At the GGA-PBEsol level, rock-salt mercury(II) telluride [Fm-3m] shows a density of states N(E) averaged over approximately E_F ± 0.4 eV of 0.502 states/eV per atom.
According to DFT-LDA, an Au-for-Pt substitution in AgPtCu [P3m1] (x_Au = 25%) has a density of states N(E) averaged over approximately E_F ± 0.4 eV of 0.400 states/eV per atom.